C4Sc3Zn in No. 71 | r2SCAN | ε′(633 nm): 3.3 | ε_2 at 633 nm: 11
Nb5B6 in Cmmm | r2SCAN | ε′(633 nm): 0.58 | ε_2 at 633 nm: 20
RhZn5Zr6 in No. 71 | r2SCAN | ε′(633 nm): 1.9 | ε_2 at 633 nm: 24
Cu2GeLa2Sn in No. 187 | r2SCAN | ε′(633 nm): 1.7 | ε_2 at 633 nm: 15
Al9Co2La in No. 191 | r2SCAN | ε′(633 nm): -2.4 | ε_2 at 633 nm: 33
MoNiPdPt in No. 99 | r2SCAN | ε′(633 nm): -8.7 | ε_2 at 633 nm: 28
Y3RhIn3Sn2 in P-62m | r2SCAN | ε′(633 nm): 11 | ε_2 at 633 nm: 19
AuMgPtZr in No. 216 | r2SCAN | ε′(633 nm): -3.6 | ε_2 at 633 nm: 9.1
Ta2W3Mo2 in R-3m | r2SCAN | ε′(633 nm): -1.9 | ε_2 at 633 nm: 26
Ag3In in No. 139 | r2SCAN | ε′(633 nm): -14 | ε_2 at 633 nm: 9.3
Zr2PdPt5 in Pbam | r2SCAN | ε′(633 nm): 20 | ε_2 at 633 nm: 40
AsMgPd4Pt in No. 123 | r2SCAN | ε′(633 nm): -7.6 | ε_2 at 633 nm: 24
MgZn3 in No. 194 | r2SCAN | ε′(633 nm): -13 | ε_2 at 633 nm: 41
Co2PdZr3 in No. 123 | r2SCAN | ε′(633 nm): 1.1 | ε_2 at 633 nm: 17
Al2Cu2PdRhTi2 in No. 115 | r2SCAN | ε′(633 nm): -1.2 | ε_2 at 633 nm: 18
CuPt2RhO6 in Cmmm | r2SCAN+U | ε′(633 nm): 8.9 | ε_2 at 633 nm: 6.5
V4W4Cr in I4/mmm | r2SCAN | ε′(633 nm): -0.19 | ε_2 at 633 nm: 26
GaHf4Zr in No. 12 | r2SCAN | ε′(633 nm): -5.6 | ε_2 at 633 nm: 22
Ga2ScZn4 in No. 65 | r2SCAN | ε′(633 nm): -0.31 | ε_2 at 633 nm: 29
VFeAu in I4mm | r2SCAN | ε′(633 nm): 5.5 | ε_2 at 633 nm: 29
La2Au4Ga3Si in P-4m2 | r2SCAN | ε′(633 nm): -1.4 | ε_2 at 633 nm: 20
NiYZn2 in No. 63 | r2SCAN | ε′(633 nm): -9.9 | ε_2 at 633 nm: 15
AuRhTaZn in No. 99 | r2SCAN | ε′(633 nm): -6.4 | ε_2 at 633 nm: 20
YNiBi2 in P4/nmm | r2SCAN | ε′(633 nm): 2.2 | ε_2 at 633 nm: 13